* oxygen vacancy near the a-HfO$_{2}$/a-In$_{3}$GaZn$_{2}$O$_{8}$ interface, depth in a-In$_{3}$GaZn$_{2}$O$_{8}$ = 2.9 Å, relative to interface 1: TASK (remark: one site in one model; a metastable level in HSE06; the glass itself may hold the carrier; the same calculation in HSE06 missed its lab check) (+1/0) charge transition level above the VBM of amorphous In$_{3}$GaZn$_{2}$O$_{8}$ 1.59 eV
* V_O + 2 H near the a-Al$_{2}$O$_{3}$/a-In$_{3}$GaZn$_{2}$O$_{8}$ interface, depth in a-Al$_{2}$O$_{3}$ = 0.4 Å, relative to interface 1: HSE06 hybrid DFT (remark: one site in one model; a metastable level; the passivant doesn't stay bonded at the defect; this method missed its lab check) (+3/+2) charge transition level above the VBM of amorphous In$_{3}$GaZn$_{2}$O$_{8}$ 0.61 eV